{"formula": "BaAuSn(11-20) surface", "sg": "P-6m2, no. 187", "case": "7.3 Å film", "xc": "SG4", "remark": "doubtful: it includes the strain energy of another functional's geometry", "specific surface energy [J m-2]": 0.8}
{"formula": "Ti3Nb2Ge3", "sg": "P6_3/mcm, no. 193", "case": "vanadium at the Ti position, 1 in 12", "xc": "DFT (r2SCAN)", "remark": "doubtful", "total spin magnetic moment of the cell [μB]": 2.612}
{"formula": "TaMo(1 0 0) surface", "sg": "P4/nmm, no. 129", "case": "6.4 Å film", "xc": "DFT (r2SCAN)", "remark": "doubtful", "DOS within ~0.2 eV of EF [states/eV per atom]": 1.001}
{"formula": "Mg2CdHgTe4", "sg": "P3m1, no. 156", "xc": "PET-OMAD-S (machine-learned potential)", "C44 [GPa]": 9.88, "Poisson's ratio (Hill)": 0.361, "polycrystalline longitudinal sound velocity [km/s]": 3.148, "polycrystalline transverse sound velocity [km/s]": 1.467, "Debye temperature from elastic constants [K]": 152.0}
{"formula": "Ti2Au(0 0 1) surface", "sg": "I4/mmm, no. 139", "case": "22.3 Å film", "xc": "HSE03", "remark": "doubtful: it includes the strain energy of another functional's geometry", "specific surface energy [J m-2]": 3.1}
{"formula": "TlZnCl3", "sg": "Cc, no. 9", "case": "neutral Cl vacancy defect (Vac_Cl) (site 2 of 3), 30-atom cell, from the pure elements", "xc": "DFT (PBEsol)", "E_f [eV]": 3.3}
{"formula": "In4S2Se3Te", "case": "neutral Se vacancy defect (Vac_Se) (site 2 of 3) in a sheet, 20-atom cell, from the pure elements", "xc": "r²SCAN+SOC", "remark": "doubtful: it includes the strain energy of another functional's geometry", "E_f [eV]": 1.6}
{"formula": "LiVN2", "sg": "I-42d, no. 122", "case": "Hg at the Li position (Hg_Li), 1 in 8", "xc": "DFT (PBEsol)", "substitutional energy [eV]": 3.1}
{"formula": "YAgAl", "sg": "P-62m", "case": "(10-10) surface, 18.6 Å film", "xc": "DFT (PBEsol)", "computed energy gap [eV]": 0.0}
{"formula": "potassium tetrafluorobromate (KBrF4)", "sg": "I4/mcm, no. 140", "case": "Cl at the F position (Cl_F), 1 in 16", "xc": "GW (G0W0@r²SCAN)", "computed maximum gap around the Fermi energy [eV]": 7.183, "computed gap between the highest occupied and lowest unoccupied levels [eV]": 7.183}
{"formula": "tungsten ditelluride (WTe2)", "sg": "P-6m2, no. 187", "case": "two-dimensional crystal, 1 layer", "xc": "hybrid DFT (HSE06)", "computed minimum direct band gap [eV]": 1.459, "direction-averaged hole mass mh (harmonic mean) [m₀]": 0.358}
{"formula": "Cu7Al", "sg": "Fm-3m, no. 225", "case": "neutral Cu vacancy defect (Vac_Cu) (next to 12 Cu), 32-atom cell", "xc": "r²SCAN+D3(BJ)", "DOS within ~0.4 eV of EF [states/eV per atom]": 0.279}